When CoPd6Te [Fm-3m] is calculated with DFT (r2SCAN) (remark: the magnetic order is undecided), the largest atom-resolved magnetic moment is 2.36 μ_B, the magnetic polarization J is 0.27 T, the modulus of the electron spin polarization P(E_F) is 14 % and the energy advantage of parallel spin alignment over the best alternative arrangement is 2 meV per magnetic atom.
We ran DFT (r2SCAN) on Sn3MoO6 [P21/c] and found that its total magnetic moment per atom is 0.00 μ_B/atom.
We ran DFT (r2SCAN) on W2FePd [P4/mmm] and found that its density is 15.41 g/cm3, its energy relative to competing phases is 238 meV/atom, its cohesive energy (E_coh) is 6.00 eV atom⁻¹ and its density of states at the Fermi level is 0.69 per eV per atom.
We ran DFT (r2SCAN) on TiV2Si [F-43m] and found that its formation enthalpy is -0.44 eV atom⁻¹.
When Fe14(BF4)3F39 [R3] is calculated with r2SCAN+U, the modulus of rigidity is 37 GPa and the elastic modulus (E) is 77 GPa.
We ran DFT (r2SCAN) on TiMnSi4 [F222] and found that its modulus of rigidity is 111 GPa and its elastic modulus (E) is 261 GPa.
We ran DFT (r2SCAN) on Ba2MoN2 [Pmmn] and found that its total magnetic moment per atom is 0.00 μ_B/atom.
When Fe2Al2Ge(107) surface [I4/mmm] is calculated with DFT (r2SCAN), the electron work function is 4.24 eV.
When inverse Heusler Mn2NiSb is calculated with DFT (r2SCAN), the largest atom-resolved magnetic moment is 3.80 μ_B, the magnetic polarization J is 0.12 T, the modulus of the electron spin polarization P(E_F) is 1 % and the energy advantage of parallel spin alignment over the best alternative arrangement is -301 meV per magnetic atom.
When Al2Sn2O5 [P2/c] is calculated with PET-MAD, harmonic, on a structure that the potential relaxed and DFT didn't, the lowest Γ-point optical phonon frequency from a machine-learned potential (negative if imaginary) is 78 cm⁻¹, the ML-potential frequency of the top Gamma-point phonon excluding the LO shift is 717 cm⁻¹, the MLIP-predicted frequency of the softest cell-doubling mode (negative for an unstable mode) is 14 cm⁻¹, the frequency of the most unstable phonon mode with a machine-learned interatomic potential (negative, or 0 if all modes are stable) is 0 cm⁻¹, the highest phonon wavenumber calculated with a machine-learning force field is 767 cm⁻¹ and the average phonon frequency from a machine-learning interatomic potential is 383 cm⁻¹.
We ran r2SCAN+rVV10 on Ge2TeS6 [P1] and found that its calculated smallest direct band-gap energy E_g,dir is 2.21 eV.
When Ca3SiSe5 [P21] is calculated with DFT (r2SCAN), the formation enthalpy is -1.64 eV atom⁻¹.